## Al2PAs (space group R3m)
GGA-PBE results
remark: without LO-TO splitting
ω_max(Γ): 408 cm⁻¹